Computed values

With HSE06, we obtain for nitrogen vacancy (V_N) in the vicinity of the Si4O5N2/Si(001) interface (0.1 Å from interface 2 in a-Si4O5N2, coordinated by 3 Si) (remark: one site in one model; a metastable level; the defect moves or rebonds away from this site; includes a wider rearrangement of the stack; this method missed its lab check; includes rebonding) a vertical level above valence band of Si (charge -1 to 0) of 0.06 eV, a relaxation energy after the vertical transition (charge -1 to 0) of 0.66 eV and a mass-weighted displacement ΔQ between the charge states (0/-1) of 6.9 amu^½ Å.
With rev-vdW-DF2, we obtain for Al(CH3)3 adsorbed on the CH3-precovered Al-terminated RuAl(100) surface (6.5 CH3/nm²) (1.07 nm² surface supercell) a net Bader charge on the adsorbate of 0.00 e, a work function change on adsorption of -0.61 eV and a highest harmonic wavenumber of the adsorbate of 3050 cm-1.
Calculations on interstitial O (2.1 Å into the monoclinic HfO2(010) from the electrode's outer plane; nearest its centre are O at 0.0 Å, Hf at 2.1 Å and Hf at 2.2 Å) in a stack of TiN(001)/HfO2(010)/TiN(001) heterostructure with HfO2 in the monoclinic phase with PBEsol on r2SCAN geometries (remark: atoms' shifts narrowly missed their lab check; one small model of the interface; the stack has a lower, rebuilt form; includes a wider rearrangement of the stack; atoms move off their sites) yield an initial-state Hf 4f binding-energy shift caused by the defect (one atom 2.1 Å from the defect's centre) of -0.83 eV, an initial-state Hf 4f binding-energy shift caused by the defect (one atom 2.2 Å from the defect's centre, the lower in value of 2 sorts there) of 0.23 eV, an initial-state Hf 4f binding-energy shift caused by the defect (one atom 2.2 Å from the defect's centre, the higher in value of 2 sorts there) of 0.36 eV, an initial-state Ti 2p binding-energy shift caused by the defect (one atom 2.2 Å from the defect's centre) of -0.03 eV, an initial-state O 1s binding-energy shift caused by the defect (one atom 2.5 Å from the defect's centre) of -1.12 eV and an initial-state O 1s binding-energy shift caused by the defect (one atom 2.8 Å from the defect's centre, the lower in value of 2 sorts there) of -0.35 eV.
With r2SCAN+rVV10, we obtain for the reaction Cl* + H* → HCl(g) (recombinative desorption) at neighbouring atoms of two dimers in one row (Si-Cl and Si-H) on Si(001)-2×1 with H termination outside the reaction site and one C substituted for the first atom's dimer partner (surface cell area 2.36 nm²) (remark: this method missed its lab check on barriers; a state with two lone dangling bonds may have a lower, spin-polarized form; the saddle may be that of another motion) an activation barrier of 3.22 eV, a reverse barrier (from the adsorbed products) of 0.06 eV and an overall barrier (largest rise from any state to a later one, desorption included) of 3.32 eV.
Calculations on the third transition state in the aqueous cleavage of the Ge-Cl bond of Ge(OH)3-Cl by HF (3 further explicit waters, etchant at 1 mol/L, associative path; at this point: Ge-Cl breaks and H transfer) with ωB97M-V/SMD//B3LYP-D4 yield a Ge-Cl Wiberg bond order (bond to the leaving group) of 0.49, an intrinsic atomic orbital charge on the central Ge of 1.69 e and an intrinsic atomic orbital charge on the leaving Cl of -0.55 e.
With LDA, we obtain for cation-codoped polar orthorhombic ZrO2 containing Ga (3.12% of cation sites) and Ta (3.12% of cation sites) (zero stress, single Zr30GaTaO64 SQS, homogeneous polarization switching via Pbcm, O ions crossing the cation planes) (remark: the same calculation in r2SCAN+rVV10 missed its lab check; real films switch at far lower fields) an intrinsic coercive field from the path's steepest slope (forward) of 13.1 MV/cm and an intrinsic coercive field from the path's steepest slope (backward) of 12.9 MV/cm.
Calculations on Ti_P substitutional impurity in free-standing 2D black phosphorus (phosphorene) with r2SCAN+rVV10 (remark: the carrier is lower when delocalised; such values missed their lab check) yield a transition level above valence band (+1/0) of -0.38 eV, a transition level below conduction band (+1/0) of 1.41 eV and a transition level relative to the vacuum level (+1/0) of -5.57 eV.
Calculations on substitutional fluorine on the oxygen site (F_O) in tetragonal PbTiO3 (No. 99) (at the 1b Wyckoff position with 1 Ti nearest neighbours, average distance 1.76 Å) with DD-RSH-CAM (remark: a further charge may be stable; this method missed its lab check) yield a highest stable charge of 1 e and a lowest stable charge of 0.00 e.
With rev-vdW-DF2, we obtain for solid Al3(NMe2)3H6 (molecular crystal, space group P21/c, Z = 4 in the primitive cell) a mean Al-N bond length of 1.957 Å, a shortest intermolecular H-H contact of 2.21 Å, a shortest intermolecular C-H contact of 3.00 Å, a shortest intermolecular C-C contact of 3.73 Å and a shortest intermolecular Al-Al contact of 4.34 Å.
Calculations on substitutional nitrogen on the sulfur site (N_S) in 2H-MoS2 (No. 194) (2H polytype, at the measured lattice, charge 0, C3v symmetry, local vibrational mode: the 2nd highest of 3, 2-fold degenerate) with r2SCAN yield a share of the mode's kinetic energy (on the defect's N) of 0.92 and a share of the mode's kinetic energy (on a Mo 2.01 Å from the defect's N) of 0.02.
Calculations on gaseous W(OSi(OH)(OSiH3)2)F5 with ωB97X-D3(BJ) yield a dipole moment of 2.93 D.
Calculations on an N atom (bonded to 2 C and Zr; one of 4 alike) of gaseous tetrakis(dimethylamido)zirconium (Zr(NMe2)4) (free molecule) with r2SCAN on r2SCAN+rVV10 geometries yield a Bader charge of N (ground state) of -1.30 e and a Bader charge of N (with the core hole, counting its charge) of -1.21 e.
With PBE0-D3(BJ)/SMD//B3LYP-D4, we obtain for Ge–Ge bond rupture on H₂O attack in aqueous medium (germanium represented by the cluster Ge(GeH3)F2–GeH3) (neat H₂O, 3 added explicit H₂O, associative route other than the lowest-lying one located) (remark: this method missed its lab check; ωB97M-V's barriers for Ge and SiGe are far above those from measured etch rates) a Gibbs energy barrier at 25 °C (largest rise from the reactants or any minimum reached first) of 146.8 kJ/mol.
Calculations on the reaction C3H9Si* + NH3 → C3H11NSi + H* at a full inhibitor layer of (dimethylamino)trimethylsilane (bound by SiMe3(NMe2) + H* → SiC3H9* + C2H7N; 2.8 per nm²) on amorphous SiO2 with 4.1 OH per nm² (1.45 nm² cell) with rev-vdW-DF2//r2SCAN+rVV10 (remark: r2SCAN+rVV10 missed its lab check on layers' densities and losses; one patch of a glass that a learned potential made; the slab has a lower form) yield an activation barrier (from the adsorbed state) of 1.17 eV, a transition-state energy (relative to the separated reactants) of 0.88 eV, a reaction energy (from the separated reactants to the adsorbed products) of 0.21 eV, a reaction energy (from the separated reactants to the separated products) of 1.04 eV and a desorption energy of the gaseous product of 0.83 eV.
Calculations on a Ga atom (bonded to 4 O; 1.99 Å from the defect) at an O vacancy holding one H (charge +1; as H on metal; the missing O was bonded to 3 Ga; nearest metals Ga at 1.7 Å, Ga at 1.9 Å, Ga at 2.0 Å, Zn at 3.5 Å and Zn at 3.5 Å) in amorphous In-Ga-Zn oxide (In:Ga:Zn = 1:3:2) with LAK on r2SCAN geometries (remark: such values missed their lab check; a learned potential made the glass) yield a quadrupole coupling C_Q of ⁷¹Ga of 28.3 MHz.
Calculations on a complex of a silicon-on-nitrogen antisite defect and an oxygen interstitial defect (Si_N–O_i) in β-Si3N4 (-3 charge state, on the nitrogen site with 3 silicon neighbors between 1.73 and 1.74 Å) with r2SCAN yield a Bader charge of Si (one atom 1.4 Å from the defect's centre) of -0.05 e, a Bader charge of Si (one atom 1.6 Å from the defect's centre, the lower in value of 2 sorts there) of 2.13 e, a Bader charge of Si (one atom 1.6 Å from the defect's centre, the higher in value of 2 sorts there) of 2.59 e, a Bader charge of Si (one atom 2.0 Å from the defect's centre) of 1.80 e, a Bader charge of N (one atom 2.8 Å from the defect's centre) of -2.31 e and a Bader charge of N (mean over 3 atoms 2.9 Å from the defect's centre) of -2.29 e.
Calculations on an Al atom (bonded to 3 O at 1.75 to 1.85 Å and 1 Al at 2.66 Å; 1.7 Å from the defect's centre; 4.6 Å into the amorphous Al2O3 from the interface at the Ga face (0001) of Al0.25Ga0.75N) at an O vacancy (charge 0; 4.8 Å into the amorphous Al2O3 from the interface at the Ga face (0001) of Al0.25Ga0.75N) in a stack of Al0.25Ga0.75N(0001)–Al2O3 interface structure with PBEsol ΔSCF on HSE06 geometries (remark: atoms' shifts narrowly missed their lab check; one small model of the interface; the glass has partly ordered; atoms move off their sites; the frozen core made Al's shifts 12% off in test molecules) yield a core-level Al 2p binding-energy shift (relative to the same atom without the defect) of -0.91 eV, an initial-state part of the Al 2p shift (relative to the same atom without the defect) of -0.32 eV and a final-state (screening) part of the Al 2p shift (relative to the same atom without the defect) of -0.59 eV.
With r2SCAN, we obtain for B bound to the W vacancy in WSi2 (No. 139) (B with 4 Si and 3 W neighbors) (remark: rough, from a coarse k-mesh) a relaxation volume of 4.4 Å³.
Calculations on the reaction 3 RhCl(PF3)2(g) + 11/2 SiH4(g) → Rh3Si4(s) + 6 PF3(g) + 3/2 SiCl2(g) + 11 H2(g) with CCSD(T) with measured sublimation enthalpies and rev-vdW-DF2's formation energy of the solid yield a reaction enthalpy at 298 K of -6.99 eV.
Calculations on polar orthorhombic (Pca21) Hf0.5Zr0.5O2 with Cr on 12.5% of the cation sites and compensating vacancies on 3.12% of the O sites (stress-free, one quasi-random Hf14Zr14Cr4O62 cell) with r2SCAN+rVV10 yield a volume per cation site of 33.09 Å³, a mean polar displacement of the anions from their fluorite sites of 0.237 Å and a net spin moment of the cell (from a start with parallel spins) of 12 μB.
With r2SCAN+rVV10 with HSE06 band edges, we obtain for substitutional iron on the zinc site (Fe_Zn) in cubic ZnTe (remark: such peaks were too low in GaN; this method missed its lab check on levels) an emission peak if radiative (hole capture at charge -1) of 1.40 eV.
With transition-state theory with Eckart tunneling on ωB97M-V//ωB97X-D3(BJ), we obtain for the gas-phase protolysis Pt(CH2CHCH2)2 + CH3OH → Pt(CH2CHCH2)(CH3O) + CH3CHCH2 (remark: this method missed its lab check on rates) a log10 of the rate constant in cm³ molecule⁻¹ s⁻¹ (100 °C, high-pressure limit) of -23.3, a log10 of the rate constant in cm³ molecule⁻¹ s⁻¹ (200 °C, high-pressure limit) of -21.4, a log10 of the rate constant in cm³ molecule⁻¹ s⁻¹ (300 °C, high-pressure limit) of -20.1 and a log10 of the rate constant in cm³ molecule⁻¹ s⁻¹ (400 °C, high-pressure limit) of -19.1.
Calculations on a Si atom (bonded to 2 N and 2 C) of intact adsorbed SiMe2(NMe2)2 on bare TiN(100) surface (adsorption density 0.86 nm⁻²) with r2SCAN ΔSCF on r2SCAN+rVV10 geometries (remark: not checked against measurements; the hole is probably overscreened in this small cell) yield a core-level Si 2p3/2 binding-energy shift (relative to Si bonded to 2 N and 2 C in gaseous SiMe2(NMe2)2, after adding the adsorbate-free surface's work function) of -0.06 eV and a final-state (screening) part of the Si 2p3/2 shift (relative to Si bonded to 2 N and 2 C in gaseous SiMe2(NMe2)2, after adding the adsorbate-free surface's work function) of -1.68 eV.
Calculations on the aqueous conversion of [Sn(OH)(H2O)3]⁺ (seesaw, singlet) to [Sn(OH)(H2O)4]⁺ (square pyramidal, singlet) (mass-balanced with liquid-phase water) with ωB97M-V/SMD//B3LYP-D4 with 12 explicit outer waters and a learned potential's vibrations (remark: not checked against measurements; unsure by about 10 kJ/mol) yield a standard Gibbs energy change at 25 °C of 5.0 kJ/mol.